Ga1 N1, Li-Be pair (Liᵢ–Be_Ga), charge 0, atom: Li with 5 N at 1.88 to 2.29 Å, 1 Be at 2.10 Å and 5 Ga at 2.27 to 2.61 Å, part of the defect by PBEsol ΔSCF on r2SCAN geometries (remark: such values missed their lab check, which had only other elements) → Li 1s BE shift referenced to the lithium-on-gallium defect with charge -2 3.08 eV
polar orthorhombic (Pca21) ZrO2 with N on 3.12% of the anion sites and compensating vacancies on 1.56% of the O sites, (111) film at -2% biaxial strain, Zr32O61N2 cell, uniform polarization reversal with the polar and spacer layers swapping roles by HSE06 on r2SCAN+rVV10 geometries (remark: not checked against measurements) → polarization reversal barrier 48.0 meV per formula unit